Within DFT-PBEsol, Rb2CuAuI2Br4 in Fmmm (remark: doubtful: the cell and its end members may not have kept one structure) is found to have an energy of mixing from Rb2CuAuI6 and Rb2CuAuBr6 in the I4/mmm structure of -2.923 meV/atom.